Computed values

TASK gives trigonal WZr₂S₃Se₃ (P3m1) a density of states N(E) averaged over approximately E_F ± 0.2 eV of 0.186 states/eV per atom.
r2SCAN gives cubic Sr₂RuGaO₆ (Fm3̄m) (remark: not the ground state) a net magnetization of 0.30 Bohr magnetons per atom.